First-principles data

compound & symmetry & system & functional & result \\
\hline
diamond cubic Si & Fd-3m, #227 & zinc on a lattice site paired with carbon on a lattice site, -2 charge state, C_3v configuration & PBEsol at r2SCAN's lattice & average C–Si bond length (3 bonds of the defect C, 64-site supercell, single k-point) 1.942 Å \\
Si2N2O & Cmc21 & C on N's site, charge 0, C1 symmetry & RPBE at r2SCAN's lattice & mean C–Si distance (defect C to 3 Si neighbours) 1.810 Å \\
beta-Si$_{3}$N$_{4}$ & - & carbon on the nitrogen site, Cs-symmetric defect, net charge -1 & r²SCAN & mean C–Si distance (defect C to 3 Si neighbours) 1.737 Å; net integrated spin magnetization 0 Bohr magnetons \\
quartz (SiO$_{2}$) & P3$_{2}$21, #154 & copper in an interstitial position paired with carbon on the oxygen site, charge state -1, C1 symmetry & RPBE at r2SCAN's lattice & mean C–Si distance (defect C to 3 Si neighbours) 1.753 Å \\